Simulation summary

Q: What does r²SCAN+rVV10 shifted to the HSE06 gap give for rhombohedral MgCaP$_{2}$Se$_{6}$ (space group R3)?
A: The ordinary index n$_{o}$ at 589 nm (E ⊥ c) is 2.72 and the index of refraction for c-polarized light (589 nm) is 2.37.